Simulation summary

Q: What does r2SCAN+rVV10 give for cubic triniobium tin?
A: The lattice constant a is 5.289 Å.
In experiments on it, a = 5.289 Å (A15, stoichiometric composition).

Task: estimate the HSEsol result for KEuGeS4 [P2_1].
Answer: lattice constant a 6.539 Å, lattice constant b 6.652 Å, lattice constant c 8.579 Å and cell angle β 107.17 degrees